Calculated properties

Q: What does PET-MAD-S 1.6 (machine-learned potential) give for SiGe5Sb8 (space group Cc) (remark: without LO-TO splitting)?
A: The highest phonon wavenumber at q = 0 (without LO–TO splitting) is 323 cm-1.

Q: What does PET-OMAD-S (machine-learned potential) give for Mg$_{3}$MoP$_{4}$ (space group Pmn2$_{1}$, no. 31) (remark: without LO-TO splitting)?
A: The highest phonon wavenumber at q = 0 (without LO–TO splitting) is 424 cm-1.

Q: What does HLE17 give for MoCoSi (space group P-62m) (on the lattice of TiCoSi) (remark: doubtful: the average over energy may be far from the value at the Fermi level itself, and can even change the other way)?
A: The electronic density of states near the Fermi level (within about 0.2 eV) is 1.204 states/eV per atom.

Task: estimate the r²SCAN result for Cs2La2ZnCdS6 (space group Amm2).
Answer: static dielectric constant 11.1

Q: What does LDA give for TiCrRu5Ir (space group Amm2)?
A: The electronic density of states near the Fermi level (within about 0.4 eV) is 1.051 states/eV per atom.

Q: What does GGA-PBEsol give for AgGeNS (space group C2/c, no. 15)?
A: The calculated density is 4.822 g cm⁻³, the mean nearest-neighbor separation is 1.999 Å, the lattice constant b is 10.36 Å, the c-axis length is 6.923 Å, the conventional unit cell angle β is 102.1 ° and the ⟨d$_{NN}$⟩ for Ge is 1.830 Å.

Measurements on unstrained ZrC (Fm-3m) find a zone-centre TO phonon of 13 THz (zone-centre optical mode, TO and LO not distinguished).
Q: What does GGA-PBEsol give for rock-salt ZrC (space group Fm-3m) (-3% biaxial strain in the (110) plane) (remark: without LO-TO splitting)?
A: The highest phonon wavenumber at q = 0 (without LO–TO splitting) is 535 cm-1.

Q: What does OFR2 give for Sr$_{2}$AuGe (space group Amm2, no. 38)?
A: The electronic density of states near the Fermi level (within about 0.2 eV) is 0.636 states/eV per atom and the mean carrier speed at the Fermi energy is 3.303 10⁵ m/s.

Q: What does HSE06 give for InGa4Sb5 (space group I-4)?
A: The computed minimum direct band gap is 0.633 eV.

Q: What does HSE06 give for Ca$_{2}$Ta$_{2}$O$_{7}$ (space group Fd$\bar{3}$m, no. 227)?
A: The computed minimum direct band gap is 3.768 eV.

Task: estimate the r²SCAN result for KZrF$_{5}$ (space group Immm, no. 71) (ε$_{biax}$ = -0.5% in the (001) plane).
Answer: lowest optical-branch frequency at the BZ center (negative for an imaginary mode) 26.65 cm-1, average high-frequency dielectric constant 1.875 and mean long-wavelength refractive index 1.369

Q: What does TASK give for CuZnBi (space group F$\bar{4}$3m, no. 216)?
A: The computed energy gap is 0.00 eV.